Computed values

At the vdW-DF3-opt2 level, Ti3C2 (P-3m1, #164) shows a formation enthalpy of -0.83 eV per atom.
At the PBEsol+DMFT level, MnFe2Ni (I4/mmm, #139) (ε_biax = -1% in the (001) plane) shows a largest paramagnetic-state d-shell local moment at long times of 1.584 μ_B, a largest instantaneous d-electron local moment of 2.539 μ_B and a quasiparticle mass renormalization of 2.894.
At the AM05 level, NaAlSi (P-6m2, #187) shows an average DOS within approximately ±0.2 eV of the Fermi level of 0.237 states/eV per atom and an average Fermi velocity of 4.854 10⁵ m/s.
At the DFT-PBEsol level, Ti3RhCo2 (P4/mmm, #123) shows a theoretical VBM–CBM gap of 0.00 eV.
According to r2SCAN+rVV10, Hf3V2In (Cmmm, #65) has an average DOS within approximately ±0.2 eV of the Fermi level of 0.499 states/eV per atom, a spin polarization P close to the Fermi level of -67.32 % and a maximum local spin moment of 2.240 μ_B.
At the DFT-r2SCAN level, BaPbZr2O6 (Imm2, #44) shows a volume per atom of 14.8 Å^3/atom.
According to rSCAN, Mg2Hg4Se5S (Cm, #8) has a conduction-band effective mass of 0.07 m_e.
At the DFT-r2SCAN level, Ag5In (R32) shows an average DOS within approximately ±0.2 eV of the Fermi level of 0.250 states/eV per atom, a direction-averaged Drude plasma frequency of 7.248 eV, an ab-plane unscreened plasma frequency of 7.083 eV, a bare c-axis plasma frequency ω_p,c of 7.566 eV, an orientationally averaged ρλ figure of merit of 11.97 10⁻¹⁶ Ω m² and a ρ_0λ within the basal plane of 12.24 10⁻¹⁶ Ω m².